CuInP2S6-type monolayer of CuBiP2Se6 in its polar form, the polar form is taken with its dipole pointing up, doped by two symmetric gates, carriers at 300 K, atoms held fixed, steps are vacuum above minus below, each extrapolated to the plane midway between the outermost atoms; r2SCAN+rVV10 (remark: not checked against measurements); potential step at a p-type carrier density of 10×10¹³ cm⁻² 305.2 mV; potential step at a p-type carrier density of 3×10¹³ cm⁻² 299.4 mV; potential step at a p-type carrier density of 1×10¹³ cm⁻² 293.8 mV; electrostatic potential step without doping 289.7 mV; Δφ (1×10¹³ electrons/cm²) 279.5 mV; Δφ (3×10¹³ electrons/cm²) 270.4 mV